Calculated properties

rock-salt NbC (Fm-3m), Y substituting for Nb, 1 in 27 by mBEEF -> average DOS within approximately ±0.4 eV of the Fermi level 0.346 states/eV per atom
Sc3RhIn3Sn2 (P31m), neutral Rh-on-Sc antisite defect (Rh_Sc), 27-atom simulation cell by AM05 -> average DOS within approximately ±0.4 eV of the Fermi level 0.446 states/eV per atom
Ca2RhF8 (C2/m) by DFT (PBEsol) -> average DOS within approximately ±0.4 eV of the Fermi level 0.355 states/eV per atom, spin polarisation in the vicinity of the Fermi level -68.49 %, maximum spin magnetic moment on a single atom 0.555 μB
Ta3Mo5 (R3m), neutral Ta vacancy (V_Ta) (next to 4 Mo and 4 Ta), 32-atom simulation cell by DFT (PBEsol) -> average DOS within approximately ±0.4 eV of the Fermi level 0.663 states/eV per atom
Y6SiS5 (C2/m), In-for-Y substitution (In_Y) (site 1 of 2), substituted fraction x = 1/18 by r2SCAN+D3(BJ)-ATM -> average DOS within approximately ±0.4 eV of the Fermi level 0.328 states/eV per atom
Mg5NiRh5P (P1), distant dopant pair by r2SCAN+rVV10 -> average DOS within approximately ±0.4 eV of the Fermi level 0.290 states/eV per atom
Ti5VAu2 (P-4m2), neutral Au-on-vanadium antisite defect (Au_V), 32-atom simulation cell by vdW-DF-C09 -> average DOS within approximately ±0.4 eV of the Fermi level 1.047 states/eV per atom
Ta3NbW2Ru2 (Pmm2), neutral Ta-on-Ru antisite defect (Ta_Ru), 32-atom simulation cell by DFT (PBEsol) -> average DOS within approximately ±0.4 eV of the Fermi level 0.542 states/eV per atom
Sr2PbGe2 (Cmmm), neutral interstitial O atom (O_i), 30-atom simulation cell by MVS -> average DOS within approximately ±0.4 eV of the Fermi level 0.308 states/eV per atom
HfTaS2Te2 (P3m1) by DFT-LDA -> average DOS within approximately ±0.4 eV of the Fermi level 0.462 states/eV per atom
Ti4GeSb7 (Pm), neutral Ti vacancy (V_Ti) (site 4 of 4), 24-atom simulation cell by DFT-LDA -> average DOS within approximately ±0.4 eV of the Fermi level 0.517 states/eV per atom
Zr4Ti2NbN7 (R-3m) by GAM -> average DOS within approximately ±0.4 eV of the Fermi level 0.407 states/eV per atom
La4NiGa3 (Pmm2), Y-for-La substitution (Y_La) (9-fold site), substituted fraction x = 1/16 by AM05 -> average DOS within approximately ±0.4 eV of the Fermi level 1.010 states/eV per atom
Pt5Ag6 (Cm), Au-for-Pt substitution (Au_Pt) (next to 8 Ag and 4 Pt), substituted fraction x = 1/15 by rev-vdW-DF2 -> average DOS within approximately ±0.4 eV of the Fermi level 0.536 states/eV per atom
AgSn2Sb3 (Cc), neutral Ag-on-Sn antisite defect (Ag_Sn) (site 2 of 2), 36-atom simulation cell by SG4 -> average DOS within approximately ±0.4 eV of the Fermi level 0.280 states/eV per atom
Be2Ru (P63/mmc), neutral Ru-on-Be antisite (site 1 of 2), 36-atom cell by HSE06 hybrid DFT -> average DOS within approximately ±0.4 eV of the Fermi level 0.488 states/eV per atom
V5P3N (P63/mcm), neutral O interstitial, 36-atom cell by DFT (PBEsol) -> average DOS within approximately ±0.4 eV of the Fermi level 0.806 states/eV per atom
RuIrO4 (Cmmm), F-for-O substitution (F_O) (next to 2 Ir and 1 Ru), substituted fraction x = 1/16 by HSE06 hybrid DFT -> average DOS within approximately ±0.4 eV of the Fermi level 0.273 states/eV per atom
famatinite-type Cu3AsSe4, Li-for-Cu substitution (Li_Cu) (site 2 of 2), substituted fraction x = 1/12 by HSE06 hybrid DFT -> average DOS within approximately ±0.4 eV of the Fermi level 0.038 states/eV per atom
RbO3 (P21/c) by TM -> average DOS within approximately ±0.4 eV of the Fermi level 0.630 states/eV per atom
Y3RuAl3Sn2 (P31m), neutral Sn vacancy (V_Sn), 27-atom simulation cell by r2SCAN+rVV10+SOC -> average DOS within approximately ±0.4 eV of the Fermi level 0.370 states/eV per atom
PdNiGe (P4/nmm), Mo-for-Pd substitution (Mo_Pd), Mo doping level: 25% by HSE06 hybrid DFT -> average DOS within approximately ±0.4 eV of the Fermi level 0.430 states/eV per atom
NiPtBi2O8 (P2/m) by r2SCAN meta-GGA -> average DOS within approximately ±0.4 eV of the Fermi level 0.189 states/eV per atom, spin polarisation in the vicinity of the Fermi level -8.97 %, maximum spin magnetic moment on a single atom 1.576 μB
TaNb2MoS8 (P-6m2), neutral Nb self-interstitial (Nb_i), 48-atom simulation cell by rVV10 -> average DOS within approximately ±0.4 eV of the Fermi level 0.380 states/eV per atom, spin polarisation in the vicinity of the Fermi level -2.36 %, total spin magnetic moment of the cell 1.469 μB, maximum spin magnetic moment on a single atom 0.206 μB